Formula & Symmetry & System & Functional & Remark & E_surf [J m⁻²] \\
\hline
orthorhombic Sn2Ti & Fddd & (010) slab, 9.7 Å thick & PBEsol & - & 1.06 \\
orthorhombic CCa2GaNi2 & Immm & (100) slab, 6.0 Å thick & PBEsol & - & 1.44 \\
rhombohedral AgAuPt2Sc4 & R-3m & (11-20) slab, 9.3 Å thick & HSE06 & doubtful: it includes the strain energy of another functional's geometry & 1.24 \\
tetragonal AgAl2Ti & P4mm & (110) slab, 10.5 Å thick & LDA & doubtful: it includes the strain energy of another functional's geometry & 1.47 \\